Calculated properties

At the DFT-HSE06 level, ZrCuF6 (001) [C2/m, No. 12] (8.3 Å thick film) (remark: doubtful) shows a theoretical E_gap of 4.78 eV. At the GW (G0W0@r²SCAN) level, PtPdNa2K2As4 [C2/m, No. 12] shows a theoretical E_gap of 0.71 eV. According to evGW0@r²SCAN, Ga3In5P4As4 [Cm, No. 8] has a theoretical E_gap of 1.06 eV. At the DFT-HSE06 level, IrZrHf2N (110) [Cmcm, No. 63] (12.4 Å thick film) shows a theoretical E_gap of 0.00 eV. At the HISS level, SnCuSb (110) [F-43m, No. 216] (9.1 Å thick film) shows a theoretical E_gap of 0.00 eV. According to DFT-HSE06, Rh3MnHf4 (110) [P4/mmm, No. 123] (4.5 Å thick film) has a theoretical E_gap of 0.00 eV. At the HSE12 level, CdPb4STe4 [R-3m, No. 166] shows a theoretical E_gap of 1.01 eV. At the DFT-r2SCAN level, Au2SrSiSe4 (010) [I222, No. 23] (11.6 Å thick film) shows a theoretical E_gap of 1.69 eV. At the DFT-PBEsol level, PdCoFeMn (110) [P4mm, No. 99] (7.7 Å thick film) shows a theoretical E_gap of 0.00 eV. At the DFT-HSE06 level, Mg4SeTe3 (11-20) [R3m, No. 160] (8.9 Å thick film) shows a theoretical E_gap of 3.35 eV. According to GW (G0W0@r²SCAN), SrCa5O6 [C2/m] has a theoretical E_gap of 5.79 eV. At the TM level, Ru2CaC2 (100) [I4/mmm, No. 139] (3.8 Å thick film) shows a theoretical E_gap of 0.00 eV. At the HISS level, YbFeGe [C2/m] shows a theoretical E_gap of 0.00 eV. According to HISS+SOC, Y3LaSi4 [Amm2, No. 38] has a theoretical E_gap of 0.00 eV. According to DFT-HSE06, the (100) surface of MgAg2Cu [I-4m2] (3.9 Å film) has a theoretical E_gap of 0.00 eV. At the DFT-HSE06 level, AlGaTa4C2 (11-20) [P-6m2, No. 187] (4.6 Å thick film) shows a theoretical E_gap of 0.00 eV.